{"formula": "SrIrZn", "sg": "Imma", "xc": "r2SCAN", "spectral reflectance R(λ) at 450 nm [%]": 46, "spectral reflectance R(λ) at 550 nm [%]": 57, "spectral reflectance R(λ) at 633 nm [%]": 58, "spectral reflectance R(λ) at 650 nm [%]": 58}
{"formula": "Li-Ga compound Li2Ga", "sg": "Cmcm", "xc": "r2SCAN", "spectral reflectance R(λ) at 450 nm [%]": 43, "spectral reflectance R(λ) at 550 nm [%]": 42, "spectral reflectance R(λ) at 633 nm [%]": 42, "spectral reflectance R(λ) at 650 nm [%]": 41}
{"formula": "CaHf2Zr3N6 (calcium hafnium zirconium nitride)", "sg": "C2/m", "xc": "r2SCAN", "spectral reflectance R(λ) at 450 nm [%]": 8, "spectral reflectance R(λ) at 550 nm [%]": 78, "spectral reflectance R(λ) at 633 nm [%]": 85, "spectral reflectance R(λ) at 650 nm [%]": 86}
{"formula": "Ni5Si2", "sg": "C2/c", "xc": "r2SCAN", "spectral reflectance R(λ) at 450 nm [%]": 42, "spectral reflectance R(λ) at 550 nm [%]": 53, "spectral reflectance R(λ) at 633 nm [%]": 57, "spectral reflectance R(λ) at 650 nm [%]": 58}
{"formula": "Ba-Mg-Sn compound BaMg2Sn2", "sg": "P4/nmm", "xc": "r2SCAN", "spectral reflectance R(λ) at 450 nm [%]": 50, "spectral reflectance R(λ) at 550 nm [%]": 52, "spectral reflectance R(λ) at 633 nm [%]": 50, "spectral reflectance R(λ) at 650 nm [%]": 49}
{"formula": "La-Mg compound LaMg4", "sg": "Immm", "xc": "r2SCAN", "spectral reflectance R(λ) at 450 nm [%]": 72, "spectral reflectance R(λ) at 550 nm [%]": 73, "spectral reflectance R(λ) at 633 nm [%]": 75, "spectral reflectance R(λ) at 650 nm [%]": 76}
{"formula": "Ba2Cu6GaSi (barium copper gallium silicide)", "sg": "R-3m", "xc": "r2SCAN", "spectral reflectance R(λ) at 450 nm [%]": 47, "spectral reflectance R(λ) at 550 nm [%]": 52, "spectral reflectance R(λ) at 633 nm [%]": 57, "spectral reflectance R(λ) at 650 nm [%]": 59}
{"formula": "B2 TmZn", "xc": "r2SCAN", "spectral reflectance R(λ) at 450 nm [%]": 49, "spectral reflectance R(λ) at 550 nm [%]": 52, "spectral reflectance R(λ) at 633 nm [%]": 50, "spectral reflectance R(λ) at 650 nm [%]": 51}
{"formula": "Mg-Ir-Cu compound Mg5Ir2Cu", "sg": "Pbam", "xc": "r2SCAN", "spectral reflectance R(λ) at 450 nm [%]": 55, "spectral reflectance R(λ) at 550 nm [%]": 58, "spectral reflectance R(λ) at 633 nm [%]": 62, "spectral reflectance R(λ) at 650 nm [%]": 63}
{"formula": "ordered Nb2Sn0.5Ge0.5C", "sg": "P-6m2", "xc": "r2SCAN", "spectral reflectance R(λ) at 450 nm [%]": 48, "spectral reflectance R(λ) at 550 nm [%]": 50, "spectral reflectance R(λ) at 633 nm [%]": 49, "spectral reflectance R(λ) at 650 nm [%]": 49}
{"formula": "Y-Zn-Sn compound YZn2Sn", "sg": "P4/mmm", "xc": "r2SCAN", "spectral reflectance R(λ) at 450 nm [%]": 69, "spectral reflectance R(λ) at 550 nm [%]": 67, "spectral reflectance R(λ) at 633 nm [%]": 65, "spectral reflectance R(λ) at 650 nm [%]": 65}
{"formula": "SrYNi2Si4 (strontium yttrium nickel silicide)", "sg": "Amm2", "xc": "r2SCAN", "spectral reflectance R(λ) at 450 nm [%]": 41, "spectral reflectance R(λ) at 550 nm [%]": 42, "spectral reflectance R(λ) at 633 nm [%]": 44, "spectral reflectance R(λ) at 650 nm [%]": 43}
{"formula": "ScRuIrSi2", "sg": "I-4m2", "xc": "r2SCAN", "spectral reflectance R(λ) at 450 nm [%]": 40, "spectral reflectance R(λ) at 550 nm [%]": 48, "spectral reflectance R(λ) at 633 nm [%]": 47, "spectral reflectance R(λ) at 650 nm [%]": 47}
{"formula": "Y6As5P", "sg": "C2/m", "xc": "r2SCAN", "spectral reflectance R(λ) at 450 nm [%]": 35, "spectral reflectance R(λ) at 550 nm [%]": 35, "spectral reflectance R(λ) at 633 nm [%]": 37, "spectral reflectance R(λ) at 650 nm [%]": 37}
{"formula": "Y4GeAsTe2", "sg": "P2/m", "xc": "r2SCAN+rVV10", "spectral reflectance R(λ) at 450 nm [%]": 33, "spectral reflectance R(λ) at 550 nm [%]": 33, "spectral reflectance R(λ) at 633 nm [%]": 35, "spectral reflectance R(λ) at 650 nm [%]": 35}
{"formula": "Ca-Zn-Sn compound Ca3Zn4Sn2", "sg": "C2/m", "xc": "r2SCAN", "spectral reflectance R(λ) at 450 nm [%]": 55, "spectral reflectance R(λ) at 550 nm [%]": 63, "spectral reflectance R(λ) at 633 nm [%]": 67, "spectral reflectance R(λ) at 650 nm [%]": 67}
{"formula": "ScHf3Ir4", "sg": "Pmmm", "xc": "r2SCAN", "spectral reflectance R(λ) at 450 nm [%]": 45, "spectral reflectance R(λ) at 550 nm [%]": 46, "spectral reflectance R(λ) at 633 nm [%]": 54, "spectral reflectance R(λ) at 650 nm [%]": 54}
{"formula": "Ba-Sr-Pd-Cu compound BaSrPdCu", "sg": "R3m", "xc": "r2SCAN+rVV10", "spectral reflectance R(λ) at 450 nm [%]": 39, "spectral reflectance R(λ) at 550 nm [%]": 43, "spectral reflectance R(λ) at 633 nm [%]": 43, "spectral reflectance R(λ) at 650 nm [%]": 45}
{"formula": "Ca-Pt-Zn compound Ca3PtZn3", "sg": "C2/m", "xc": "r2SCAN", "spectral reflectance R(λ) at 450 nm [%]": 58, "spectral reflectance R(λ) at 550 nm [%]": 57, "spectral reflectance R(λ) at 633 nm [%]": 63, "spectral reflectance R(λ) at 650 nm [%]": 64}
{"formula": "ScCuP2", "sg": "Fmm2", "xc": "r2SCAN", "spectral reflectance R(λ) at 450 nm [%]": 50, "spectral reflectance R(λ) at 550 nm [%]": 50, "spectral reflectance R(λ) at 633 nm [%]": 50, "spectral reflectance R(λ) at 650 nm [%]": 50}
{"formula": "Pt6Zn5Si (platinum zinc silicide)", "sg": "Immm", "xc": "r2SCAN", "spectral reflectance R(λ) at 450 nm [%]": 45, "spectral reflectance R(λ) at 550 nm [%]": 52, "spectral reflectance R(λ) at 633 nm [%]": 58, "spectral reflectance R(λ) at 650 nm [%]": 59}
{"formula": "LiHg2I (lithium mercury iodide)", "sg": "Cmcm", "xc": "r2SCAN+rVV10", "spectral reflectance R(λ) at 450 nm [%]": 49, "spectral reflectance R(λ) at 550 nm [%]": 49, "spectral reflectance R(λ) at 633 nm [%]": 48, "spectral reflectance R(λ) at 650 nm [%]": 47}
{"formula": "ordered Hg0.5Zn0.5O", "sg": "I-42d", "xc": "r2SCAN", "spectral reflectance R(λ) at 450 nm [%]": 16, "spectral reflectance R(λ) at 550 nm [%]": 16, "spectral reflectance R(λ) at 633 nm [%]": 17, "spectral reflectance R(λ) at 650 nm [%]": 17}
{"formula": "Ca-Mg-Rh compound Ca8Mg2Rh", "sg": "C2/m", "xc": "r2SCAN", "spectral reflectance R(λ) at 450 nm [%]": 51, "spectral reflectance R(λ) at 550 nm [%]": 63, "spectral reflectance R(λ) at 633 nm [%]": 66, "spectral reflectance R(λ) at 650 nm [%]": 66}